Computed values

r2SCAN+SOC predicts that a neutral missing Ca atom in Ca2Rh3P in No. 166 (24 atoms per supercell) has a density of states within about 0.4 eV of the Fermi energy of 0.491 states/eV per atom.

HSE06 predicts that Al5GaSi6P6 in Cm has an enthalpy of formation of -0.42 eV per atom.

PBEsol predicts that La2ZnCdSi2 in No. 5 has a density of states within about 0.4 eV of the Fermi energy of 0.656 states/eV per atom.

r2SCAN predicts that the (110) facet of Cs2LiFeCl6 in No. 225 (14.1 Å thick) (remark: not the ground state) has a maximum site-projected spin moment of 4.049 μ_B.

PET-OMat-S (machine-learned potential) gives a Ba atom occupying a Ca lattice site in CaIrFeGe2 in No. 119 (1-in-5 replacement) an energy of substitution of 0.91 eV.

r2SCAN predicts that the (010) surface of La2Co2Ge2N in C2/m (5.9 Å film) has an average nearest-neighbor distance of 2.134 angstrom, a vertical distance between the film's topmost and bottommost nuclei of 4.170 angstrom and a minimum interatomic distance of 1.709 angstrom.

rVV10 gives HoSI in No. 59 (remark: doubtful: the cells may be in different spin or electronic states, so their differences needn't come from the stated change) an average nearest-neighbor distance of 2.843 angstrom.

r2SCAN+rVV10 gives V3WCr in C2/m a density of states within about 0.2 eV of the Fermi energy of 1.015 states/eV per atom.

r2SCAN gives W substituting for Ta in HfZrTaSi6 in P2 (1 in 4) an a-axis lattice constant of 4.864 angstrom, a lattice parameter b of 6.734 angstrom, a cell parameter along the c axis of 4.897 angstrom, a ⟨d⟩ from the doped site to its 10 NNs of 2.732 angstrom and a ΔV_atom/V_atom of -0.694 %.

HSE06 gives Cd substituting for Mo in MoO3-II in P21/m (1 in 8) (remark: doubtful: it includes the strain energy of another functional's geometry) an energy of substitution of 10.55 eV.

HSE06 predicts that Mg3CdZn2Te3S3 in No. 6 has a calculated band gap of 1.85 eV.

HSE06 predicts that MgScPd6 in No. 123 has a density of states within about 0.4 eV of the Fermi energy of 0.586 states/eV per atom.